Computed values

Ir(111): AlH2(acac)* -> AlH2* + acac*, acac: acetylacetonate by harmonic transition-state theory on RPBE//rev-vdW-DF2 (remark: the path may rise further; the barrier may be far too high, as the path may not begin at the reactant's lowest pose; only an estimate, as no saddle converged) → log₁₀ of the surface reaction probability per collision from the gas phase at 300 °C -20.0
HI* → H* + I* on O-precovered Mo(110) (10.7 O/nm²), supercell area of 1.12 nm² by harmonic transition-state theory on optB88-vdW//rev-vdW-DF2 (remark: the same calculation in rev-vdW-DF2 missed its lab check on clean surfaces' barriers; the layer has a lower arrangement that the search missed; any barrier to entering the layer is left out; the saddle is mainly another motion than the bond's breaking) → log10 of the reactive sticking probability at 300 °C, assuming no blocking by the layer 0.0
reaction AlH3(N(CH3)3)* → AlH2(N(CH3)3)* + H* on Ru(0001) precovered with 13.8 Al per nm², supercell area of 1.02 nm² by harmonic transition-state theory on r2SCAN+rVV10//rev-vdW-DF2 (remark: the same calculation in rev-vdW-DF2 missed its lab check on clean surfaces' barriers; the surface itself rearranges; no saddle, as the path falls straight to the products; may be too fast, as any rise to the separated fragments isn't counted; further bonds break past the saddle) → log₁₀ of the surface reaction probability per collision from the gas phase at 300 °C 0.0
Rh(acac)3* → Rh(acac)2* + acac* on Si-precovered Rh(111) (10.2 Si/nm²), 1.57 nm² cell, acac: acetylacetonate by harmonic transition-state theory on RPBE//rev-vdW-DF2 (remark: the saddle is mainly another motion than the bond's breaking; may be too fast, as any rise to the separated fragments isn't counted) → log₁₀ of the surface reaction probability per collision from the gas phase at 300 °C -14.1
reaction Cu(hfac)(vtms)* → Cu(hfac)* + vtms* on Al-terminated θ-CuAl2(001) precovered with 15.9 Al per nm², 1.83 nm² cell, hfac: hexafluoroacetylacetonate, vtms: vinyltrimethylsilane, SiC5H12 by harmonic transition-state theory on rev-vdW-DF2 (remark: this method missed its lab check on clean surfaces' barriers; the surface itself rearranges; only an estimate, as no saddle converged; may be too fast, as any rise to the separated fragments isn't counted; further bonds break past the saddle) → log₁₀ of the surface reaction probability per collision from the gas phase at 300 °C 0.0
H transfer to the surface (H2O* → OH* + H*) on the Al-terminated RuAl(100) slab with a preadsorbed O layer of 20.5 atoms nm⁻², supercell area of 1.07 nm² by harmonic transition-state theory on r2SCAN+rVV10//rev-vdW-DF2 (remark: the same calculation in rev-vdW-DF2 missed its lab check on clean surfaces' barriers; the layer has a lower arrangement that the search missed; the barrier may be too high, as the path starts above the reactants' lowest state; the surface itself rearranges; the layer rearranges into a higher form than its reference, and a lower one may exist; may include a further rebuilding of the surface) → log10 of the reactive sticking probability at 300 °C, assuming no blocking by the layer -9.6
H2O(a) → OH(a) + H(a) on Si-terminated t-MoSi2(112) predosed to a coverage of 14.5 O atoms/nm², supercell area of 1.24 nm² by harmonic transition-state theory on RPBE//rev-vdW-DF2 (remark: the layer has a lower arrangement that the search missed; the barrier may be too high, as the path starts above the reactants' lowest state; the surface itself rearranges; the layer rearranges into a higher form than its reference, and a lower one may exist; may include a further rebuilding of the surface; any barrier to entering the layer is left out) → log10 of the reactive sticking probability at 300 °C, assuming no blocking by the layer -9.3
CoH(PF3)4* → CoH(PF3)3* + PF3* on Al/Co-terminated CoAl(110) by harmonic transition-state theory on RPBE//rev-vdW-DF2 (remark: only an estimate, as no saddle converged; a reactant or product has no intact minimum; further bonds break past the saddle) → log₁₀ of the surface reaction probability per collision from the gas phase at 300 °C -25.1